Crystal & System & Method & Remark & Result \\
\hline
the aqueous cleavage of the Y-O bond of YF2(H2O)-OY(OH)2(H2O) (a cluster model of Y2O3) by H3PO4 & 3 further explicit waters, etchant at 1 mol/L, an alternative to the lowest path found, a path on which the metal first binds the new group & ωB97M-V/SMD//B3LYP-D4 & this method missed its lab check; the metal has fewer neighbors than in many solids, so may react far more easily than its film; the metal may hold too few waters; ωB97M-V's barriers on metals are below measured ones; forms with a further bridge, which can be much lower, were left out & Gibbs free energy of activation ΔG‡ at 25 °C for the greatest climb from the reactants or any previously reached minimum 46.5 kJ/mol \\
SiO2/Si0.5Ge0.5(001) strained to Si & O atom (bonded to 2 Si at 1.63 to 1.64 Å with an angle of 134°; 4.0 Å from the defect's centre; 2.6 Å into the amorphous SiO2 from the interface) at an O vacancy (charge 0; 5.6 Å into the amorphous SiO2 from the interface) in a stack & PBEsol ΔSCF on HSE06 geometries & atoms' shifts narrowly missed their lab check; one small model of the interface; the alloy is an ordered stand-in & O 1s XPS peak shift toward higher binding energy from the average position inside the amorphous SiO2 before the defect is introduced -0.09 eV; initial-state component of the O 1s binding-energy shift, referenced to the average peak position inside the pristine a-SiO2 0.28 eV; core-hole relaxation contribution to the O 1s chemical shift vs. the defect-free a-SiO2 interior average -0.37 eV \\